La$_{2}$NiCoO$_{6}$ (No. 148), at a temperature of 600 K
functional: r²SCAN+U
phonon frequency below which 50% of the heat is carried for a grain size of 100 nm: 95 1/cm
phonon frequency below which 90% of the heat is carried for a grain size of 100 nm: 452 1/cm

AgCu$_{2}$PS$_{4}$ (No. 121), at a temperature of 300 K
functional: r2SCAN
phonon frequency below which 50% of the heat is carried for a grain size of 100 nm: 47 1/cm
phonon frequency below which 90% of the heat is carried for a grain size of 100 nm: 99 1/cm

GdBi$_{2}$O$_{4}$I (No. 123), at a temperature of 600 K
functional: r2SCAN
phonon frequency below which 50% of the heat is carried for a grain size of 100 nm: 69 1/cm
phonon frequency below which 90% of the heat is carried for a grain size of 100 nm: 308 1/cm

Mg$_{8}$B$_{5}$N$_{10}$I (No. 74), at a temperature of 300 K
functional: r2SCAN
phonon frequency below which 50% of the heat is carried for a grain size of 100 nm: 114 1/cm
phonon frequency below which 90% of the heat is carried for a grain size of 100 nm: 290 1/cm

Cs$_{2}$P$_{2}$S$_{6}$ (No. 71), at a temperature of 300 K
functional: r²SCAN+rVV10
phonon frequency below which 50% of the heat is carried for a grain size of 100 nm: 35 1/cm
phonon frequency below which 90% of the heat is carried for a grain size of 100 nm: 89 1/cm

orthorhombic neodymium cobaltite (No. 62), at a temperature of 300 K
functional: r²SCAN+U
phonon frequency below which 50% of the heat is carried for a grain size of 100 nm: 79 1/cm
phonon frequency below which 90% of the heat is carried for a grain size of 100 nm: 317 1/cm

tetragonal spinel zinc germanate, at a temperature of 300 K
functional: r2SCAN
phonon frequency below which 50% of the heat is carried for a grain size of 100 nm: 73 1/cm
phonon frequency below which 90% of the heat is carried for a grain size of 100 nm: 187 1/cm

BaCa$_{3}$F$_{8}$ (No. 221), at a temperature of 300 K
functional: r2SCAN
phonon frequency below which 50% of the heat is carried for a grain size of 100 nm: 73 1/cm
phonon frequency below which 90% of the heat is carried for a grain size of 100 nm: 216 1/cm

24R-silicon carbide, at a temperature of 600 K
functional: r2SCAN
phonon frequency below which 50% of the heat is carried for a grain size of 100 nm: 295 1/cm
phonon frequency below which 90% of the heat is carried for a grain size of 100 nm: 473 1/cm

swedenborgite NaBe$_{4}$SbO$_{7}$, at a temperature of 600 K
functional: r2SCAN
phonon frequency below which 50% of the heat is carried for a grain size of 100 nm: 182 1/cm
phonon frequency below which 90% of the heat is carried for a grain size of 100 nm: 557 1/cm

Ca2ZnBiSb (Cmc21), at 300 K
functional: r²SCAN+rVV10
phonon frequency below which 50% of the heat is carried for a grain size of 100 nm: 49 1/cm
phonon frequency below which 90% of the heat is carried for a grain size of 100 nm: 182 1/cm

Ba2AlRuO6 (Fm-3m), at 600 K
functional: r2SCAN
phonon frequency below which 50% of the heat is carried for a grain size of 100 nm: 91 1/cm
phonon frequency below which 90% of the heat is carried for a grain size of 100 nm: 327 1/cm